Computed values

r²SCAN gives tetragonal Ni2DySi2 [I4/mmm] a Wulff shape elongation of 1, a flatness of the minimum-surface-energy crystal shape of 1.246, a ⟨γ⟩_Wulff of 1.73 J m⁻², a ΔE$_f$ (5 nm particle) of -0.680 eV/atom and a degree of sphericity of the equilibrium crystal habit of 0.93.

r²SCAN+rVV10 gives orthorhombic Hf$_3$InN [Cmcm] a Wulff shape elongation of 1.01, a flatness of the minimum-surface-energy crystal shape of 1.063, a proportion of the equilibrium particle surface occupied by the dominant facet type of 28 %, a ⟨γ⟩_Wulff of 2.13 J m⁻², a ΔE$_f$ (5 nm particle) of -0.711 eV/atom and a degree of sphericity of the equilibrium crystal habit of 0.95.

r²SCAN gives monoclinic Ti$_6$VGa$_5$ [P2/m] a Wulff shape elongation of 1.05, a flatness of the minimum-surface-energy crystal shape of 1.039, a ⟨γ⟩_Wulff of 1.75 J m⁻², a ΔE$_f$ (5 nm particle) of -0.233 eV/atom and a degree of sphericity of the equilibrium crystal habit of 0.92.

r²SCAN predicts that Zr8N7 [C2/m] has a Wulff shape elongation of 1, a flatness of the minimum-surface-energy crystal shape of 1.012, a proportion of the equilibrium particle surface occupied by the dominant facet type of 63 %, a ⟨γ⟩_Wulff of 1.65 J m⁻², a ΔE$_f$ (5 nm particle) of -1.643 eV/atom and a degree of sphericity of the equilibrium crystal habit of 0.82.

r²SCAN gives clinopyroxene ZnSiO$_3$ a Wulff shape elongation of 1.43, a flatness of the minimum-surface-energy crystal shape of 1.18, a proportion of the equilibrium particle surface occupied by the dominant facet type of 23 %, a ⟨γ⟩_Wulff of 1.08 J m⁻², a ΔE$_f$ (5 nm particle) of -2.364 eV/atom and a degree of sphericity of the equilibrium crystal habit of 0.91.

r²SCAN+rVV10 gives orthorhombic Y$_3$GaTe$_2$ [Immm] a Wulff shape elongation of 1.11, a flatness of the minimum-surface-energy crystal shape of 1.052, a proportion of the equilibrium particle surface occupied by the dominant facet type of 45 %, a ⟨γ⟩_Wulff of 0.76 J m⁻², a ΔE$_f$ (5 nm particle) of -1.141 eV/atom and a degree of sphericity of the equilibrium crystal habit of 0.84.

r²SCAN+rVV10 predicts that tetragonal FeIrO$_4$ [I4$_1$md] has a Wulff shape elongation of 1.11, a flatness of the minimum-surface-energy crystal shape of 1, a proportion of the equilibrium particle surface occupied by the dominant facet type of 33 %, a ⟨γ⟩_Wulff of 1.64 J m⁻², a ΔE$_f$ (5 nm particle) of -1.089 eV/atom and a degree of sphericity of the equilibrium crystal habit of 0.948.

r²SCAN gives Sr3InCrO6 [R-3c] a Wulff shape elongation of 1.17, a flatness of the minimum-surface-energy crystal shape of 1, a proportion of the equilibrium particle surface occupied by the dominant facet type of 48 %, a ⟨γ⟩_Wulff of 1.157 J m⁻², a ΔE$_f$ (5 nm particle) of -2.560 eV/atom and a degree of sphericity of the equilibrium crystal habit of 0.94.

r²SCAN+rVV10 predicts that tetragonal MgPdZn$_2$ [I4/mmm] has a Wulff shape elongation of 1, a flatness of the minimum-surface-energy crystal shape of 1.002, a proportion of the equilibrium particle surface occupied by the dominant facet type of 46 %, a ⟨γ⟩_Wulff of 1.40 J m⁻², a ΔE$_f$ (5 nm particle) of -0.268 eV/atom and a degree of sphericity of the equilibrium crystal habit of 0.95.

r²SCAN+rVV10 predicts that Y3BiO [Pm-3m] has a Wulff shape elongation of 1, a flatness of the minimum-surface-energy crystal shape of 1, a proportion of the equilibrium particle surface occupied by the dominant facet type of 55 %, a ⟨γ⟩_Wulff of 0.77 J m⁻², a ΔE$_f$ (5 nm particle) of -1.362 eV/atom and a degree of sphericity of the equilibrium crystal habit of 0.98.

r²SCAN predicts that monoclinic ordered In$_{0.5}$GaAl$_{0.5}$O$_3$ [C2/c] has a Wulff shape elongation of 1.047, a flatness of the minimum-surface-energy crystal shape of 1.12, a proportion of the equilibrium particle surface occupied by the dominant facet type of 28 %, a ⟨γ⟩_Wulff of 1.18 J m⁻², a ΔE$_f$ (5 nm particle) of -2.189 eV/atom and a degree of sphericity of the equilibrium crystal habit of 0.92.

r²SCAN gives tetragonal Ce$_5$Ga$_2$Ge [I4/mcm] a Wulff shape elongation of 1, a flatness of the minimum-surface-energy crystal shape of 1.11 and a ΔE$_f$ (5 nm particle) of -0.381 eV/atom.

r²SCAN+rVV10 predicts that Rb2TiTe2Se [P-1] has a Wulff shape elongation of 1.24, a flatness of the minimum-surface-energy crystal shape of 1.171, a proportion of the equilibrium particle surface occupied by the dominant facet type of 21 %, a ⟨γ⟩_Wulff of 0.22 J m⁻², a ΔE$_f$ (5 nm particle) of -1.137 eV/atom and a degree of sphericity of the equilibrium crystal habit of 0.90.

r²SCAN+rVV10 predicts that monoclinic Sr$_2$Pt$_2$In [C2/c] has a Wulff shape elongation of 1.03, a flatness of the minimum-surface-energy crystal shape of 1.01, a proportion of the equilibrium particle surface occupied by the dominant facet type of 16 %, a ⟨γ⟩_Wulff of 0.997 J m⁻², a ΔE$_f$ (5 nm particle) of -0.702 eV/atom and a degree of sphericity of the equilibrium crystal habit of 0.96.

r²SCAN+rVV10 gives Zr5Ga3 [P63/mcm] a Wulff shape elongation of 1, a flatness of the minimum-surface-energy crystal shape of 1.12, a proportion of the equilibrium particle surface occupied by the dominant facet type of 34 %, a ⟨γ⟩_Wulff of 2.018 J m⁻², a ΔE$_f$ (5 nm particle) of -0.278 eV/atom and a degree of sphericity of the equilibrium crystal habit of 0.98.

r²SCAN+rVV10 predicts that monoclinic CuHgInTe$_3$ [Cm] has a Wulff shape elongation of 1.11, a flatness of the minimum-surface-energy crystal shape of 1.03, a proportion of the equilibrium particle surface occupied by the dominant facet type of 24 %, a ⟨γ⟩_Wulff of 0.415 J m⁻², a ΔE$_f$ (5 nm particle) of -0.167 eV/atom and a degree of sphericity of the equilibrium crystal habit of 0.93.

r²SCAN gives trigonal LaHfSbO$_6$ [P312] a Wulff shape elongation of 1, a flatness of the minimum-surface-energy crystal shape of 1.23, a ⟨γ⟩_Wulff of 1.09 J m⁻², a ΔE$_f$ (5 nm particle) of -2.822 eV/atom and a degree of sphericity of the equilibrium crystal habit of 0.92.

r²SCAN+rVV10 gives orthorhombic Ba$_3$Sc(CO$_3$)F$_7$ [Cmcm] a Wulff shape elongation of 1.005, a flatness of the minimum-surface-energy crystal shape of 1.03, a proportion of the equilibrium particle surface occupied by the dominant facet type of 52 %, a ⟨γ⟩_Wulff of 0.61 J m⁻², a ΔE$_f$ (5 nm particle) of -3.634 eV/atom and a degree of sphericity of the equilibrium crystal habit of 0.93.

r²SCAN predicts that orthorhombic Ba$_2$IrO$_3$ [Immm] has a Wulff shape elongation of 1.01, a flatness of the minimum-surface-energy crystal shape of 1.382, a proportion of the equilibrium particle surface occupied by the dominant facet type of 63 %, a ⟨γ⟩_Wulff of 0.70 J m⁻², a ΔE$_f$ (5 nm particle) of -2.017 eV/atom and a degree of sphericity of the equilibrium crystal habit of 0.88.

r²SCAN+U+rVV10 predicts that WO3 [P4/nmm] has a Wulff shape elongation of 1, a flatness of the minimum-surface-energy crystal shape of 1.76, a proportion of the equilibrium particle surface occupied by the dominant facet type of 65 %, a ⟨γ⟩_Wulff of 0.67 J m⁻², a ΔE$_f$ (5 nm particle) of -2.097 eV/atom and a degree of sphericity of the equilibrium crystal habit of 0.875.

r²SCAN predicts that orthorhombic ThRh$_2$In$_2$ [Cmc2$_1$] has a Wulff shape elongation of 1.01, a flatness of the minimum-surface-energy crystal shape of 1.05, a proportion of the equilibrium particle surface occupied by the dominant facet type of 18 %, a ⟨γ⟩_Wulff of 1.106 J m⁻², a ΔE$_f$ (5 nm particle) of -0.542 eV/atom and a degree of sphericity of the equilibrium crystal habit of 0.95.

r²SCAN predicts that tetragonal Ac$_2$SnTe [I4$_1$/amd] has a Wulff shape elongation of 1, a flatness of the minimum-surface-energy crystal shape of 1, a ⟨γ⟩_Wulff of 0.53 J m⁻², a ΔE$_f$ (5 nm particle) of -1.219 eV/atom, a degree of sphericity of the equilibrium crystal habit of 0.84 and an A({001})/A$_{total}$ from the Wulff construction of 28.5 %.

r²SCAN predicts that tetragonal LaOs$_2$Si$_2$ [I4/mmm] has a Wulff shape elongation of 1, a flatness of the minimum-surface-energy crystal shape of 1.527, a proportion of the equilibrium particle surface occupied by the dominant facet type of 28 %, a ⟨γ⟩_Wulff of 1.90 J m⁻², a ΔE$_f$ (5 nm particle) of -0.487 eV/atom and a degree of sphericity of the equilibrium crystal habit of 0.94.

r²SCAN+rVV10 predicts that CoSn2 [I4/mcm] has a Wulff shape elongation of 1, a flatness of the minimum-surface-energy crystal shape of 1.04, a ⟨γ⟩_Wulff of 1.00 J m⁻² and a ΔE$_f$ (5 nm particle) of 0.196 eV/atom.

r²SCAN+rVV10 predicts that tetragonal ordered Sn$_{0.25}$Ge$_{0.75}$ [P$\bar{4}$m2] has a Wulff shape elongation of 1, a flatness of the minimum-surface-energy crystal shape of 1.09, a proportion of the equilibrium particle surface occupied by the dominant facet type of 30 %, a ⟨γ⟩_Wulff of 1.015 J m⁻², a ΔE$_f$ (5 nm particle) of 0.247 eV/atom and a degree of sphericity of the equilibrium crystal habit of 0.97.

r²SCAN+rVV10 predicts that hexagonal Gd$_5$Pb$_3$ [P6$_3$/mcm] has a Wulff shape elongation of 1, a flatness of the minimum-surface-energy crystal shape of 1.156, a proportion of the equilibrium particle surface occupied by the dominant facet type of 39 %, a ⟨γ⟩_Wulff of 1.15 J m⁻², a ΔE$_f$ (5 nm particle) of -0.446 eV/atom and a degree of sphericity of the equilibrium crystal habit of 0.97.

r²SCAN+rVV10 gives tetragonal Cu$_5$Sn$_7$ [I4mm] (remark: with most of the surface rearranged) a Wulff shape elongation of 1, a flatness of the minimum-surface-energy crystal shape of 1.05, a ⟨γ⟩_Wulff of 0.655 J m⁻², a ΔE$_f$ (5 nm particle) of 0.225 eV/atom and a degree of sphericity of the equilibrium crystal habit of 0.98.

r²SCAN gives NiAs-type AlP a Wulff shape elongation of 1.01, a flatness of the minimum-surface-energy crystal shape of 1, a proportion of the equilibrium particle surface occupied by the dominant facet type of 44 %, a ⟨γ⟩_Wulff of 0.776 J m⁻², a ΔE$_f$ (5 nm particle) of -0.338 eV/atom and a degree of sphericity of the equilibrium crystal habit of 0.95.

r²SCAN+rVV10 gives Pr3SeS2 [P-3m1] a Wulff shape elongation of 1, a flatness of the minimum-surface-energy crystal shape of 1.01, a proportion of the equilibrium particle surface occupied by the dominant facet type of 100 %, a ⟨γ⟩_Wulff of 0.73 J m⁻², a ΔE$_f$ (5 nm particle) of -2.095 eV/atom and a degree of sphericity of the equilibrium crystal habit of 0.81.

r²SCAN gives TiP-type ZrAs [P6$_3$/mmc] a Wulff shape elongation of 1.22, a flatness of the minimum-surface-energy crystal shape of 1, a proportion of the equilibrium particle surface occupied by the dominant facet type of 50 %, a ⟨γ⟩_Wulff of 1.28 J m⁻², a ΔE$_f$ (5 nm particle) of -1.121 eV/atom and a degree of sphericity of the equilibrium crystal habit of 0.93.

r²SCAN+rVV10 predicts that tetragonal Li$_2$CdSiTe$_4$ [I$\bar{4}$2m] (remark: with most of the surface rearranged) has a Wulff shape elongation of 1, a flatness of the minimum-surface-energy crystal shape of 1.07, a proportion of the equilibrium particle surface occupied by the dominant facet type of 42 %, a ⟨γ⟩_Wulff of 0.45 J m⁻², a ΔE$_f$ (5 nm particle) of -0.495 eV/atom and a degree of sphericity of the equilibrium crystal habit of 0.95.

r²SCAN gives orthorhombic HoNiSi$_2$ [Cmcm] a Wulff shape elongation of 1.16, a flatness of the minimum-surface-energy crystal shape of 1.01, a proportion of the equilibrium particle surface occupied by the dominant facet type of 49 %, a ⟨γ⟩_Wulff of 1.55 J m⁻², a ΔE$_f$ (5 nm particle) of -0.686 eV/atom and a degree of sphericity of the equilibrium crystal habit of 0.95.